DFT results

cubic perovskite CsYbF3 (Pm-3m, #221) by PBE0 => atomic volume 20 Å^3/atom
Na2CrBr4 (C2/m, #12) by r2SCAN+rVV10 => atomic volume 28 Å^3/atom